Calculated properties

We ran r2SCAN on tetragonal TiPtH [No. 129] (remark: the magnetic order is undecided) and found that its largest atomic moment is 0.29 μB, its magnetisation is 0.18 T, its size of the spin polarisation at Fermi level is 22 % and its lead of parallel spins over the best other order is 1.8 meV per magnetic atom.
We ran r²SCAN+rVV10 on monoclinic Lu₃InSe₆ [No. 12] and found that its net magnetic moment is 0.00 μB/atom.
In experiments on SiO2 (α-tridymite), the formation enthalpy is -909 kJ/mol. When CHA-type silica is calculated with r2SCAN, the formation energy is -3.00 eV/atom.
When trigonal TiRe₄OsN₂(101̄1) surface [No. 164] is calculated with r2SCAN, the surface energy is 3.06 J/m2.
We ran r²SCAN+rVV10 on tetragonal NaCeNTe [No. 129] and found that its volume is 22.2 Å³/atom.
When CdAl2S4 (I-4) is measured, the band gap is 4.2 eV (tetragonal, approximate) and the density is 3.06 g/cm³ (thiogallate). We ran HSE06+D3 on defect chalcopyrite cadmium thioaluminate [No. 82] and found that its computed least direct gap is 4.19 eV, its density is 3.21 g/cm³ and its energy above competing phases is 40 meV/atom.
When monoclinic ZnB₂O₄ (zinc metaborate) [No. 7] is calculated with r2SCAN, the net magnetic moment is 0.00 μB/atom.
We ran r2SCAN on cubic Rh₃Sn₃Ge₄ [No. 229] and found that its density is 8.70 g/cm³, its energy above competing phases is 66 meV/atom, its cohesive energy is 4.45 eV/atom and its states at Fermi level is 0.37 per eV per atom.
We ran r²SCAN+rVV10 on trigonal BiSiI [No. 156] and found that its barrier to sliding is 1.02 meV/Å².
When half-Heusler lanthanum platinum bismuthide is calculated with PBE, the formation energy is -1.04 eV/atom.
When orthorhombic NaN₃ (sodium azide) [No. 64] is calculated with HSE06, the computed band gap is 5.36 eV.
We ran r2SCAN on interstitial H in cubic NdMg [No. 221] (remark: 4f moments left out) and found that its binding energy of one added H atom is 0.65 eV, its volume that one added H atom takes up is -1.7 Å³ and its change of the cell's net moment with one H atom added is 0.00 μB.
We ran r²SCAN+rVV10 on orthorhombic NbSn₃ [No. 64] and found that its net magnetic moment is 0.00 μB/atom.
When TiN on nitride planes Al·Al·Al·Al·Al·Al·Al·Al·Ga on GaN at −2.4% strain, In in channel plane 3 is calculated with PBEsol (remark: planes in order from the GaN), the sheet density is 19.1 10¹²/cm², the least buckling of a nitride plane is 0.60 Å, the depth of the electron gas is 5.76 Å and the subband splitting is 1.18 eV.
When cubic Sr₂CoTaO₆ [No. 225] is calculated with r²SCAN+U, the computed band gap is 2.59 eV.
When orthorhombic PdAgAu [No. 44] is calculated with r2SCAN, the bulk modulus is 146 GPa.
When Si: silicon with 1 B added and 3 Si removed, in charge state −2, structure d31079 is calculated with our DFT code (PBEsol), the energy from the start is 0.05 eV.
When CdBe15S16 [I-43m] is calculated with r2SCAN, the volume is 15.0 Å³/atom.
When the (100) surface of KNa(N3)2 [C2/m] is calculated with r²SCAN+rVV10, the surface energy is 0.23 J/m2.
When CdTe:Li (50% ZnTe, [Li] = 10^20.7 cm⁻³, growth temperature 1000 °C, anion share 1) is calculated with VASP (PBEsol), the log10 of the holes per cm³ is 20.24, the acceptor level is 0.0472 eV, the log10 of the compensating charge per cm³ is 19.75 and the supersaturation is -0.0969 eV.
When TlHf2Te4 [R3m] is calculated with r²SCAN+rVV10, the exfoliation energy is 20.2 meV/Å².
When orthorhombic Ca₂(PO₄)I [No. 57] is calculated with DD-RSH-CAM with spin-orbit coupling, the computed excess of the least direct gap over the band gap by DD-RSH-CAM is 0.00 eV.
When the strained Rh/Ni₂/Co₁/Re₁/Au₁/Ag₁ multilayer (ε = +1.5%) is calculated with spin-polarised PBEsol, the work function is 4.86 eV and the cap's work of separation is 6.76 J/m².
We ran r2SCAN on YNiSb [F-43m] and found that its density is 7.05 g/cm³, its energy above competing phases is -57 meV/atom and its cohesive energy is 4.76 eV/atom.
We ran r²SCAN+rVV10 on orthorhombic NbO₂Br (niobium dioxide bromide) [No. 57] and found that its net magnetic moment is 0.00 μB/atom.
We ran evGW0 from r²SCAN on monoclinic SrGa₄O₇ [No. 15] and found that its least direct gap by evGW0 is 5.56 eV.
We ran PBE on the (010) surface of BaGa [Cmcm] and found that its work function is 2.10 eV.
We ran PBE on tetragonal HgCo₂S₂ [No. 139] (nonmagnetic calculation) and found that its volume is 22.4 Å³/atom.
We ran r2SCAN on Pd4Hg [I4/m] and found that its formation energy is -0.14 eV/atom.
We ran r²SCAN Berry phase and orbital centroids on hexagonal boron nitride containing substitutional carbon at B(0,0), B(1,2), N(1,1) and N(1,2), oxygen at N(-1,1) and beryllium at B(-1,1) under a strain of (+1%, +1%) and found that its Stark dipole is 18.6 D.
When cubic Ba₂YFeO₆ [No. 225] is calculated with r²SCAN+U, the density is 6.21 g/cm³.
We ran rev-vdW-DF2 on Na2CdBr2F2 [I4/mmm] and found that its volume is 21.7 Å³/atom.